Computed values

compound	symmetry	system	method	remark	result
monoclinic HfO2	P21/c	interstitial Ag, in its lowest form at each charge	r²SCAN	the supercell may bias an open shell's anisotropy; not checked against measurements	slope of the formation energy with tensile biaxial strain in the (001) plane (charge +2, Fermi level at the valence band top) -173 meV/%; slope of the formation energy with tensile strain under uniaxial stress along [100] (charge +2, Fermi level at the valence band top) -43 meV/%
wurtzite CoO(0001) with 5.7 bridging OH per nm² (a model of cobalt's native oxide)	-	reaction O-H* + Ru(tmm)(CO)3 → O-Ru(CO)3(tmm·H)* (Ru(tmm)(CO)3 = tricarbonyl(trimethylenemethane)ruthenium), 1.40 nm² cell	HSE06-D3(BJ)//r2SCAN+rVV10	r2SCAN+rVV10 missed its lab check on barriers; the saddle may be that of another motion	activation barrier (from the adsorbed state) 1.04 eV; transition-state energy (relative to the separated reactants) 0.37 eV
orthorhombic titanium disilicide (TiSi2)	Fddd	F replacing Si at a stacking fault with (001) fault plane, shift vector 1/4[110], axes chosen so that b is shortest, a intermediate and c longest	r²SCAN	-	Bader charge of F (on the site nearest the fault plane) -0.82 e; distance from F to its nearest atom (on the site nearest the fault plane) 2.13 Å; Bader charge of F (far from the fault) -0.82 e; distance from F to its nearest atom (far from the fault) 2.225 Å; relaxation volume (far from the fault) 0.4 Å³
monoclinic zirconia	-	zirconium-site lanthanum, charge +1, spin 1, about C1 symmetry, nucleus: O with 3 Zr at 2.09 to 2.28 Å and 1 O at 2.29 Å, 2.29 Å from the atom with the most spin	r2SCAN on HSE06 geometries	a lower, rearranged state exists; in a test radical the isotropic part was over 25% off the all-electron value	isotropic ¹⁷O hyperfine coupling a -36.0 MHz; axial ¹⁷O hyperfine coupling b (A∥ = a + 2b) -33.1 MHz